First-principles data

Within DFT-PBEsol, LaIrGeN (No. 129) is found to have an E<sub>f</sub> of -0.94 eV/atom.
Within BLYP, Sr<sub>2</sub>Pd<sub>6</sub>Sn (No. 12) is found to have an E<sub>f</sub> of -0.68 eV/atom.
NaAgTeI<sub>6</sub> (No. 146) was studied in r2SCAN+rVV10, where its E<sub>f</sub> equals -0.73 eV/atom.
Ti2Al (P-62m) was studied in DFT-r2SCAN, where its E<sub>f</sub> equals -0.28 eV/atom.
CuFeCoGe<sub>2</sub> (No. 51) was studied in AM05 (remark: doubtful: it includes the strain energy of another functional's geometry), where its E<sub>f</sub> equals -0.23 eV/atom.
Within SG4, Ca<sub>2</sub>LaYGa<sub>4</sub>Si<sub>2</sub>Ge<sub>2</sub> (No. 12) (remark: doubtful: it includes the strain energy of another functional's geometry) is found to have an E<sub>f</sub> of -0.61 eV/atom.
Within DFT-PBEsol, MgRh<sub>2</sub>Si (No. 225) is found to have an E<sub>f</sub> of -0.78 eV/atom.
Within DFT-HSE06, a nanosheet of PtSe<sub>2</sub> (No. 166) (1 layer) (remark: doubtful: it includes the strain energy of another functional's geometry) is found to have an E<sub>f</sub> of -0.50 eV/atom.